Calculated properties

the gas-phase reaction AsPh3 → AsPh2 + Ph
functional: a collision-limit estimate on ωB97M-V//PBE0-D3(BJ)
remark: not checked against measurements
upper limit of log10 k∞ (k∞ in s⁻¹) at 200 °C: -13.6
upper limit of log10 k∞ (k∞ in s⁻¹) at 300 °C: -7.6
upper limit of log10 k∞ (k∞ in s⁻¹) at 400 °C: -3.4

amorphous In-Ga oxide (In:Ga = 3:1), O atom (bonded to 4 In; to 3 In without the defect; 2.66 Å from the defect) at an O vacancy holding two H (charge +2; as one H on metal and a hydroxyl; the missing O was bonded to 3 In; nearest metals In at 1.8 Å, In at 2.2 Å, In at 2.3 Å, In at 3.7 Å and In at 3.7 Å)
functional: r2SCAN meta-GGA
remark: such values missed their lab check; a learned potential made the glass
¹⁷O quadrupole coupling constant (C_Q): 1.21 MHz
quadrupolar asymmetry parameter η_Q: 0.81

amorphous form of InGaZnO4, O atom (neighbours Ga at 1.85 Å (which has 4 O), Ga at 1.89 Å (4 O), In at 2.15 Å (6 O); 2.51 Å from the defect) at an O vacancy (charge +2; the missing O was bonded to 2 Ga and 1 Zn; nearest metals Zn at 1.6 Å, Ga at 2.3 Å, Ga at 2.3 Å, Ga at 2.6 Å and Ga at 3.2 Å)
functional: r2SCAN with a full core hole
remark: such values missed their lab check; a learned potential made the glass
change in oxygen K-edge X-ray absorption onset energy from that of the same atom without the defect: 0.07 eV
change in oxygen K-edge X-ray absorption centroid energy from that of the same atom without the defect: -0.33 eV

the aqueous cleavage of the Si-O bond of Si(OH)3-OAs(OH)2 (a cluster model of arsenic-doped oxide) by water, 3 further explicit waters, in pure water, associative path
functional: r2SCAN-D4/SMD//B3LYP-D4
remark: this method missed its lab check
Δ‡G at 25 °C (greatest increase from the reactants or any preceding local minimum): 68.2 kJ/mol
lg(k/s⁻¹) per bond from Eyring theory in pure H2O at 25 °C: 0.8

H interstitial in an amorphous In-Sn mixed oxide (In:Sn = 9:1 by moles of metal), In–H–In bridge in charge state 0, bonds of 2.15 and 2.19 Å, min. H···O separation 2.26 Å
functional: r2SCAN meta-GGA
remark: a learned potential made the glass
net atomic charge of H from Bader analysis: -0.08 e

clean W(110) surface, reaction Mo(C6H6)2 → C12H11Mo* + H* (by C-H scission) at a full inhibitor layer of butanethiol (bound by BuSH → C4H9* + S* + ½ H2; 2.7 per nm²), surface cell area 1.48 nm², p = 10 Pa
functional: transition-state theory on rev-vdW-DF2//r2SCAN+rVV10
remark: not checked against measurements; a structure isn't fully relaxed; from a constrained structure, not a true saddle; the inhibitors move aside, over an unknown barrier; the top may be a constrained point on the way into the layer; the true top may be higher; with estimated vibrations
log10 of the reaction probability per impingement at T = 250 °C: -15.5

aqueous cleavage of the Si-Si bond of Si(SiH3)(CH3)(OH)-SiH3 (a cluster model of silicon with carbon) by HF2⁻, 3 additional explicit H₂O, etchant at 1 mol L⁻¹, associative reaction path
functional: r2SCAN-D4/SMD//B3LYP-D4
remark: this method missed its lab check
Δ‡G at 25 °C (greatest increase from the reactants or any preceding local minimum): 66.4 kJ/mol
common logarithm of the transition-state theory (TST) rate per bond per second in 1 molar etchant at 25 °C: 1.2

pair of neutral Sr and Cd atoms in vacuum, lowest-energy state found, with respect to the isolated atoms
functional: scalar-relativistic CCSD(T)
remark: not checked against measurements
pair interaction energy at an interatomic distance of 1 Å: 214.3 eV
pair interaction energy at an interatomic distance of 1.1 Å: 139.4 eV
pair interaction energy at an interatomic distance of 1.2 Å: 93.36 eV
pair interaction energy at an interatomic distance of 1.3 Å: 63.87 eV
pair interaction energy at an interatomic distance of 1.4 Å: 44.46 eV
pair interaction energy at an interatomic distance of 1.5 Å: 31.47 eV

diamond cubic Si (Fd-3m), S on Si's site next to interstitial O, charge +1, spin 1/2, about C1 symmetry, nucleus: Si with 4 Si at 2.35 to 2.36 Å, 5.75 Å from the atom with the most spin
functional: HSE06 hybrid DFT
remark: the isotropic part lacks core polarization
²⁹Si HFC A_xx (principal value of smallest magnitude): -25.6 MHz
²⁹Si principal hyperfine coupling constant (intermediate in magnitude): -26.1 MHz
largest-magnitude principal value of the ²⁹Si hyperfine tensor: -31.7 MHz

NbN (P-6m2, no. 187), point defect Co_Nb
functional: r2SCAN meta-GGA
remark: not checked against measurements
defect formation energy of dissolved Co, chemical potentials fixed by bulk Co and bulk Nb: 3.56 eV

gas-phase reaction SnMe3(NHEt) → SnMe3(NH2) + C2H4
functional: PBE0-D3(BJ)
remark: not checked against measurements
298 K reaction enthalpy: 76.8 kJ/mol
entropy of reaction, ΔS_rxn (T = 298 K, P = 1 bar): 160 J/(mol K)

free-standing wurtzite (P6_3mc) AlN(10-10) slab with 6 cation layers, 2×1 in-plane cell, uptake of 3 H2O per face per 31 Å²
functional: LDA on r2SCAN+rVV10 geometries
remark: not checked against measurements
energy with respect to bulk wurtzite (P63mc) and gas-phase H2O at 0 K: -307.2 meV per cation

H interstitial in an amorphous In-Zn mixed oxide (In:Zn = 5:1 by moles of metal), 174-atom model no. 5, E_F = E_CBM, chemical potential from ½H2
functional: HISS
remark: a learned potential made the glass; not checked against measurements; includes a lasting rearrangement of the glass
formation energy of a hydroxyl with two nearby trapped electrons at the most stable site in charge state -1: -0.46 eV

NEtMe2 adsorbed on bare Cu(111), coverage 1.14 per nm², intact
functional: rev-vdW-DF2
shortest adsorbate–surface N–Cu distance: 2.28 Å

a-In-Ga-O (cation ratio In:Ga = 2:1), O atom (bonded to 3 In; to 4 In without the defect; 1.66 Å from the defect) at interstitial H (charge +1; as a hydroxyl; nearest metals Ga at 2.5 Å, Ga at 2.6 Å, In at 2.7 Å, In at 2.8 Å and In at 2.9 Å)
functional: LAK on r2SCAN geometries
remark: such values missed their lab check; a learned potential made the glass
¹⁷O quadrupole coupling constant (C_Q): 2.82 MHz

gas-phase reaction e + Fe(CO) → CO⁺ + Fe + 2e
functional: CCSD(T)//ωB97X-D3(BJ)
remark: not checked against measurements; a ground state's spin is unsure; the neutral has a lower form
thermodynamic threshold energy at 0 K: 14.08 eV

Mo(110) bearing 3.6 terrace F per nm², etch step *MoF2 + *F → MoF3(g) (the Mo is an adatom, and takes F from the terrace), 1.12 nm² supercell
functional: transition-state theory on rev-vdW-DF2//r2SCAN+rVV10
remark: not checked against measurements; the products lie above the transition state
log10 of the rate constant for crossing the barrier (in s⁻¹) at 25 °C: -0.9
log10 of the rate constant for crossing the barrier (in s⁻¹) at 250 °C: 5.1
log10 of the rate constant for crossing the barrier (in s⁻¹) at 600 °C: 8.2

heavily B-doped 4H-SiC (P6_3mc) with 2.78% substitution on the Si sublattice (1.3×10²¹ cm⁻³), neutral dopants periodically arranged on hexagonal sites (4 C neighbors, symmetry 3m), undoped lattice constants from r2SCAN, SOC omitted
functional: r2SCAN meta-GGA
remark: not checked against measurements; another form is close in energy, and other methods may prefer it
zone-folding-corrected Fermi velocity ratio v_F(doped)/v_F(undoped band): 1.01
spectral weight retained by the unfolded band at E_F: 88 %
B contribution to the band at the Fermi level: 2.0 %
projection of the pristine host band onto the atom the dopant replaces, at the Fermi surface: 0.7 %

O elimination from cyclo[CH(O)CHCHCHCHCH]* to give C6H6* and O* on the (211) facet of Rh
functional: r2SCAN+rVV10//rev-vdW-DF2
remark: the same calculation in rev-vdW-DF2 missed its lab check; the slab's lower magnetic state isn't used
activation energy from the adsorbed reactant: 0.65 eV

the gas-phase oxidative addition Ir(EtCp) + HI → IrH(EtCp)I
functional: ωB97M-V//ωB97X-D3(BJ)
remark: this method missed its lab check on activation energies; strong spin-orbit coupling is left out
activation enthalpy at 298 K relative to the separated reactants on the triplet surface: -100.4 kJ/mol

amorphous In-Ga-Zn oxide (In:Ga:Zn = 1:2:1), Zn atom (bonded to 5 O; 2.74 Å from the defect) at interstitial H (charge +1; as a hydroxyl; nearest metals Ga at 2.5 Å, In at 2.7 Å, Zn at 2.7 Å, In at 2.9 Å and Ga at 2.9 Å)
functional: r2SCAN meta-GGA
remark: such values missed their lab check; a learned potential made the glass
⁶⁷Zn quadrupolar coupling constant C_Q: 19.7 MHz
quadrupolar asymmetry parameter η_Q: 0.46

MoOF4 + SiCl2 → MoO(SiCl2F)F3 (insertion, gas phase)
functional: ωB97X-D3(BJ)
distance between the Mo and F atoms of the reacting bond in the first reactant: 1.84 Å
Mayer bond order of the reacting Mo-F bond in the first reactant: 0.90
Hirshfeld atomic charge on molybdenum in reactant 1: 1.13 e

an O vacancy near the interface of SiO2 on the polar faces of GaN, 5.9 Å into the amorphous SiO2 from interface 2, the N face, (000-1), of GaN against SiO2, at a site bonded to 2 Si
functional: HSE06 hybrid DFT
remark: one site in one model
M_tot (spin) for charge state 0: 0.00 μ_B
shortest Si···Si separation across the vacancy, charge state 0: 2.48 Å

zinc blende Ge0.5Si0.5, vanadium at the Ge position, ordered model, q = -1, spin moment 2 μ_B, without phonon-carrier scattering
functional: PBEsol (partly with r2SCAN force constants) + T-matrix and Boltzmann transport
remark: the same calculation in r2SCAN missed its lab check on dopants that give free carriers; leaves out scattering by the defect's spin or reorientation; from a small supercell, whose images affect the defect strongly; the real, disordered material conducts heat much less well
defect concentration at which κ_latt(300 K) is 10% below its defect-free value: 3.8e+18 cm⁻³
defect concentration at which κ_latt(300 K) is 50% below its defect-free value: 6e+19 cm⁻³

gaseous SnCl4(OH2), name: aquatetrachlorotin
functional: binary-encounter-Bethe (BEB) theory on Hartree-Fock orbitals with an ωB97M-V threshold
remark: not checked against measurements
total electron ionization cross section at 12 eV: 0.138 Å²
total electron ionization cross section at 15 eV: 1.79 Å²
total electron ionization cross section at 20 eV: 5.99 Å²
total electron ionization cross section at 30 eV: 11.7 Å²
total electron ionization cross section at 50 eV: 16.4 Å²
total electron ionization cross section at 70 eV: 17.3 Å²

gas-phase reaction SiMe3(NCO) → SiMe3 + NCO
functional: a collision-limit estimate on ωB97M-V//PBE0-D3(BJ)
remark: not checked against measurements
upper limit of log10 k∞ (k∞ in s⁻¹) at 200 °C: -39.7
upper limit of log10 k∞ (k∞ in s⁻¹) at 300 °C: -29.5
upper limit of log10 k∞ (k∞ in s⁻¹) at 400 °C: -22.4

a-In–Ga–Zn–O with cation ratio In:Ga:Zn = 1:1:2, O atom (bonded to 1 In, 1 Ga and 2 Zn; 2.44 Å from the defect) at an O vacancy (charge +2; the missing O was bonded to 1 In, 1 Ga and 2 Zn; nearest metals Zn at 2.4 Å, In at 2.4 Å, Zn at 2.6 Å, Ga at 2.8 Å and Ga at 3.6 Å)
functional: r2SCAN meta-GGA
remark: such values missed their lab check; a learned potential made the glass; includes a lasting rearrangement of the glass; the sign means little, as η is near 1
¹⁷O quadrupole coupling constant (C_Q): -1.94 MHz
quadrupolar asymmetry parameter η_Q: 0.92

β-Ga2O3, point defect C_O, q = +4, 3-fold coordinated O site, host O–Ga bond lengths 1.84–1.94 Å
functional: r2SCAN meta-GGA
atoms-in-molecules (AIM) charge of one oxygen atom 4.1 Å from the defect's center: -1.29 e
atoms-in-molecules (AIM) charge of one oxygen atom 4.3 Å from the defect's center: -1.30 e

a-In-Ga-O (cation ratio In:Ga = 1:5), O atom (neighbours Ga at 1.84 Å (which has 4 O), Ga at 1.93 Å (6 O), Ga at 1.93 Å (5 O); 3.26 Å from the defect) at an O vacancy (charge 0; the missing O was bonded to 1 In and 3 Ga; nearest metals Ga at 1.3 Å, In at 2.2 Å, Ga at 2.4 Å, Ga at 3.0 Å and In at 3.5 Å)
functional: LAK on r2SCAN geometries
remark: such values missed their lab check; a learned potential made the glass; the sign means little, as η is near 1
¹⁷O quadrupole coupling constant (C_Q): -4.25 MHz
quadrupolar asymmetry parameter η_Q: 0.92

aqueous-phase Ti–N bond scission by F⁻ in the model cluster TiF3-NH2 for the oxidised surface of titanium nitride, with 3 extra explicit water molecules and 1 M etchant, route where the new group first attaches to the metal
functional: DLPNO-CCSD(T)/CBS//B3LYP-D4 plus ωB97M-V/SMD solvation
remark: this method missed its lab check; the change with temperature is unreliable; the metal has fewer neighbors than in many solids, so may react far more easily than its film; the metal may hold too few waters; ωB97M-V's barriers on metals are below measured ones
common logarithm of the transition-state theory (TST) rate per bond per second in 1 molar etchant at 80 °C: 5.7

ordered Ga0.125Al0.875N (Cm, no. 8), point defect B_Ga, atomically ordered alloy
functional: r2SCAN meta-GGA
unpaired-electron count n_unp at a net charge of +1: 1
unpaired-electron count n_unp at a net charge of 0: 0.0

a-In-Zn-O (cation ratio In:Zn = 1:2), O atom (bonded to 1 In and 3 Zn at 1.96 to 2.30 Å), pristine structure from quench run 2
functional: r2SCAN with semicore states
remark: such values missed their lab check; a learned potential made the glass
¹⁷O quadrupole coupling constant (C_Q): 4.76 MHz